Simulation summary

Q: What does r²SCAN+rVV10//rev-vdW-DF2 give for the reaction NiCp(NO)* → Ni(NO)* + (Cp)* on Ni/Si-terminated NiSi(111) precovered with 4.3 I per nm² (1.16 nm² cell) (remark: the same calculation in rev-vdW-DF2 missed its lab check on clean surfaces' barriers; the saddle has no imaginary mode on a rigid slab; the layer rearranges into a higher form than its reference, and a lower one may exist; DFT didn't follow the whole path; the saddle is mainly another motion than the bond's breaking; further bonds break past the saddle)?
A: The energy of the transition state relative to the gas-phase reactant is -0.76 eV and the energy of the transition state less that on the clean surface, both relative to the gas is 1.26 eV.

Q: What does r²SCAN+rVV10 give for the antipolar Pbca phase of HfO2 with La and Ta substituted on 6.25% and 6.25% of the cation sites, respectively (clamped to the polar phase's (001) plane at +2% biaxial strain, in its own lowest orientation, one quasi-random Hf28La2Ta2O64 cell)?
A: The effective coordination number of O is 3.3 and the mean bond length of O is 2.147 Å.

Q: What does RPBE//r²SCAN+rVV10 give for the reaction O-SiH(NMe2)2* + NH3 → O-Si(NH2)(NMe2)2* + H2 (co-reactant's ligand exchange; following O-H* + SiH(NMe2)3 → O-SiH(NMe2)2* + HNMe2; the grafted Si is bonded to one O of the surface) on low-cristobalite SiO2(101) carrying 4.9 single (Q³) SiOH groups per 100 Å² (1.63 nm² cell) (remark: r2SCAN+rVV10 missed its lab check on barriers; a higher saddle may lie on the way)?
A: The activation barrier (from the adsorbed state) is 1.81 eV, the transition-state energy (relative to the separated reactants) is 1.48 eV and the reverse barrier (from the adsorbed products) is 1.06 eV.

Q: What does DFT (r2SCAN) give for a Ga atom (bonded to 4 O at 1.80 to 1.87 Å) (the lower in coupling of 2 such) in amorphous In-Ga-O with In:Ga = 1:2 (defect-free, quenched sample 8) (remark: such values missed their lab check; a learned potential made the glass)?
A: The quadrupole coupling C_Q of ⁷¹Ga is 13.4 MHz and the field-gradient asymmetry η is 0.76.

Task: estimate the RPBE result for diffusion of the interstitial N in bulk C11b WSi2 (remark: not checked against measurements).
Answer: migration barrier 0.81 eV

Q: What does r²SCAN-D4//ωB97X-D3(BJ) give for gaseous BCl2(NH3) (name: amminedichloroboron) (remark: not checked against measurements; this method's vertical and adiabatic electronic energies are in an impossible order, so at least one is poor)?
A: The vertical electron affinity is 0.20 eV and the adiabatic electron affinity (the anion is in loosely held pieces) is 0.25 eV.

Q: What does r²SCAN+rVV10 on rev-vdW-DF2 geometries give for an ordered monolayer of C6H6O (R-OH → RO* + ½ H2, R = phenyl) on bare Mo(110) (4.09 molecules per nm², 2 per cell) (remark: not checked against measurements; a ring has leant over, and binds through its carbons)?
A: The reaction energy per molecule (from the uncoated surface and the gas, negative if favourable) is -2.27 eV.

Task: estimate the optB88-vdW//rev-vdW-DF2 result for *SiFI2 → *SiFI + *I on Mo5Si3(110) (Si-terminated) (remark: not checked against measurements).
Answer: reaction energy (each species adsorbed separately) -0.99 eV

Task: estimate the HSE06 ΔSCF result for an O atom (bonded to 3 Ge at 1.84 to 2.00 Å; 5.1 Å from the defect's centre; 1.9 Å into the amorphous GeO2 from the interface) at an O vacancy (charge 0; 4.9 Å into the amorphous GeO2 from the interface) in a stack of GeO2 on Ge(001) (remark: atoms' shifts narrowly missed their lab check; one small model of the interface; atoms move off their sites; not converged with the cell's size).
Answer: core-level O 1s binding-energy shift (relative to the same atom without the defect) 1.54 eV

Q: What does r²SCAN ΔSCF on HSE06 geometries give for a Ga atom (bonded to 1 O at 1.93 Å and 3 N at 1.93 to 1.95 Å; bonded to the added O; 1.6 Å into the GaN from the interface at the N face (000-1) of GaN) at an N dangling bond (backed by three Ga) with O in place of the N (charge 0; 1.2 Å into the GaN from the interface at the N face (000-1) of GaN) in a stack of Al2O3 on (0001)-oriented GaN (remark: atoms' shifts narrowly missed their lab check; one small model of the interface; the glass has partly ordered)?
A: The core-level Ga 2p binding-energy shift (relative to the same atom without the defect) is 0.17 eV.

Q: What does ωB97X-D3(BJ) give for the reactant complex (RC) for the ligand-exchange reaction MoO2I2 + Al(C2H5)3 → MoO2(C2H5)I + Al(C2H5)2I in the gas phase (singlet)?
A: The Al-I distance (bond that the reaction forms) is 5.21 Å and the Al-I Mayer bond order (bond that the reaction forms) is 0.00.

Task: estimate the DD-r²SCAN result for the N_O–As_Ge pair in rutile GeO2 (in its lowest form at each charge) (remark: the supercell may bias an open shell's anisotropy; not checked against measurements).
Answer: lowest principal value of the elastic dipole (positive if it expands the crystal) (charge +1, Fermi level at the valence band top) -2.3 eV, middle principal value of the elastic dipole (positive if it expands the crystal) (charge +1, Fermi level at the valence band top) 2.0 eV and highest principal value of the elastic dipole (positive if it expands the crystal) (charge +1, Fermi level at the valence band top) 5.7 eV